DFT results

Q: What does DFT (LDA) give for a 2D sheet of GeSb₂Se₂Te₂?
A: The mean in-plane Young's modulus of the sheet is 94.61 N/m.

Q: What does MACE-MPA-0 (machine-learned potential) give for a 2D sheet of SnSSe?
A: The mean in-plane Young's modulus of the sheet is 53.83 N/m.

Task: estimate the DFT-PBE result for a 2D sheet of bismuth telluride Bi₂Te₃.
Answer: mean in-plane Young's modulus of the sheet 50.32 N/m

Q: What does PET-OMat-S+D3(BJ) (machine-learned potential) give for a sheet of BSb?
A: The mean in-plane Young's modulus of the sheet is 79.96 N/m.

Task: estimate the revPBE result for a 2D sheet of lead chloride PbCl₂.
Answer: mean in-plane Young's modulus of the sheet 16.79 N/m

Q: What does DFT-PBEsol give for a 2D sheet of zinc aluminum sulfide ZnAl₂S₄?
A: The mean in-plane Young's modulus of the sheet is 97.02 N/m.

Q: What does PET-MAD-S 1.6 (machine-learned potential) give for a sheet of TiS2?
A: The mean in-plane Young's modulus of the sheet is 70.61 N/m.

Task: estimate the DFT-PBE result for a 2D sheet of zirconium sulfide ZrS₂.
Answer: mean in-plane Young's modulus of the sheet 73.13 N/m

Task: estimate the DFT-r2SCAN result for a 2D sheet of manganese bromide MnBr₂ (remark: not the ground state).
Answer: mean in-plane Young's modulus of the sheet 32.36 N/m and largest spin moment on one atom 4.523 μB

Task: estimate the r²SCAN+rVV10 result for a 2D sheet of tungsten telluride WTe₂.
Answer: mean in-plane Young's modulus of the sheet 94.96 N/m

Q: What does DFT (LDA) give for a 2D sheet of molybdenum sulfide MoS₂?
A: The mean in-plane Young's modulus of the sheet is 140.4 N/m.

Task: estimate the RPBE result for a sheet of MoSe2.
Answer: mean in-plane Young's modulus of the sheet 97.13 N/m

Task: estimate the PET-OMat-S (machine-learned potential) result for a 2D sheet of ZrSSe.
Answer: mean in-plane Young's modulus of the sheet 64.28 N/m

Task: estimate the vdW-DF-C09 result for a 2D sheet of hafnium tin sulfide Hf₃SnS₈.
Answer: mean in-plane Young's modulus of the sheet 69.25 N/m

Task: estimate the PET-MAD-S 1.6 (machine-learned potential) result for a 2D sheet of hafnium sulfide HfS₂.
Answer: mean in-plane Young's modulus of the sheet 71.79 N/m

Task: estimate the PET-MAD-S 1.6 (machine-learned potential) result for a 2D sheet of Sb₂Te₃.
Answer: mean in-plane Young's modulus of the sheet 44.46 N/m

Task: estimate the DFT (LDA) result for a sheet of Ge.
Answer: mean in-plane Young's modulus of the sheet 52.92 N/m

Q: What does DFT-r2SCAN give for a 2D sheet of thallium oxide Tl₂O?
A: The mean in-plane Young's modulus of the sheet is 30.20 N/m.

Q: What does rev-vdW-DF2 give for a 2D sheet of ordered Cd₀.₅Zn₀.₅I₂?
A: The mean in-plane Young's modulus of the sheet is 25.47 N/m.

Q: What does PET-OMAD-S (machine-learned potential) give for a sheet of Al3P2N?
A: The mean in-plane Young's modulus of the sheet is 66.00 N/m.

Q: What does DFT-r2SCAN give for a sheet of WO2?
A: The mean in-plane Young's modulus of the sheet is 248.2 N/m.

Q: What does DFT (LDA) give for a 2D sheet of indium chloride InCl?
A: The mean in-plane Young's modulus of the sheet is 10.90 N/m.

Task: estimate the DFT-PBE result for a sheet of PbS.
Answer: mean in-plane Young's modulus of the sheet 50.56 N/m

Task: estimate the DFT-PBE result for a sheet of InGaS2.
Answer: mean in-plane Young's modulus of the sheet 61.44 N/m